crystal	space group	system	functional	result
WSi2	I4/mmm	interstitial Os diffusion	r2SCAN	Q_Bader(Os), lowest-energy state -3.19 e; magnetic moment of Os in the lowest-energy state 0 Bohr magnetons; relaxation volume Ω_rel of the lowest-energy state 29.1 Å³; minimum Os-Si distance in the ground state 2.17 Å; minimum Os-W distance in the ground state 2.67 Å
Ir	Fm-3m	(111) cleavage through a layer of substitutional Os on Ir sites, Os coverage 3.91 atoms nm⁻² or 1 per 4 primitive 1×1 cells, no net cell charge, cleavage through a 2.22 Å interlayer gap, Os on the relaxed free surface after separation	r2SCAN	net Bader charge of osmium 0.23 e; minimum Os-Ir distance 2.631 Å; Os height above the topmost host atom -0.05 Å
RhAl	Pm-3m	Os diffusing by the vacancy mechanism, from substitutional Os on the Al sublattice plus an Al vacancy, the most stable pair having Os on an Rh site	r2SCAN	net Bader charge of the Os atom in the transition state -0.13 e; magnetic moment of Os at the transition state 1.60 Bohr magnetons; relaxation volume at the saddle point 5.3 Å³; d_min(Os-Rh) at the TS 2.60 Å; d_min(Os-Al) at the TS 2.84 Å
ZrSi2	Cmcm	interstitial Os diffusion, cell edges c, a, b in order of increasing length	r2SCAN	Q_Bader(Os), lowest-energy state -2.79 e; magnetic moment of Os in the lowest-energy state 0 Bohr magnetons; relaxation volume Ω_rel of the lowest-energy state 18.9 Å³; minimum Os-Si distance in the ground state 2.31 Å; minimum Os-Zr distance in the ground state 2.94 Å
MoN	Pnma	Os_Mo	r2SCAN	net Bader charge of osmium 1.07 e; Os site moment, m(Os) 0 Bohr magnetons; relaxation volume -0.4 Å³; minimum Os-N distance 2.15 Å; minimum Os-Mo distance 2.70 Å